r2SCAN+rVV10 run on atomic F adsorbed on GaN(10-10), with one F on each top Ga and one H on each top N, 1.01/nm² coverage (remark: the program warned about an electronic state; a self-trapped state could be lower; the gap nearly closes, so it's sensitive to the cell and method) finished: length of the shortest adsorbate-to-surface F-Ga bond = 1.79 angstrom, shortest H···F hydrogen-bond distance (surface N-H donor) = 1.96 angstrom
r2SCAN+rVV10 run on ClF3 adsorbate on the (010) face of fluorinated β-Ga2O3, 2.9 terminal F/nm² and 8.7 bridging F/nm², intact molecule, surface coverage 0.73 nm^-2 (remark: the surface is metastable, as it has a lower form) finished: length of the shortest adsorbate-to-surface F-Ga bond = 1.88 angstrom, largest change in d(Cl–F) from the free to the adsorbed molecule = 0.302 angstrom